We ran RPBE on F diffusion along the Σ11 (113)[1-10] symmetric tilt grain boundary in bcc Mo (remark: the same calculation in r2SCAN missed its lab check) and found that its substitutional F energy relative to the most stable F site there is 0.60 eV and its relative energy of interstitial F, referenced to the most stable F state there is 0.00 eV. When F diffusion along the Σ5 (001) twist grain boundary in bcc W is calculated with r2SCAN (remark: this method missed its lab check), the substitutional F energy relative to the most stable F site there is 0.43 eV and the relative energy of interstitial F, referenced to the most stable F state there is 0.00 eV. We ran RPBE on F migration in bulk Ru (remark: the same calculation in r2SCAN missed its lab check) and found that its substitutional F energy relative to the most stable F site there is 0.00 eV and its relative energy of interstitial F, referenced to the most stable F state there is 1.50 eV.